crystal, space group, case, method, result
Nb₂Cs₅S₄Br₉, Immm, "neutral Cs vacancy (V(Cs)) (6-fold site), 40-atom cell", HSE06, calculated largest gap near EF 2.442 eV; calculated E_LUMO − E_HOMO 0.000 eV
CoTa₂Si₂, C2/m, -, PBEsol, atomic volume 14 Å³ per atom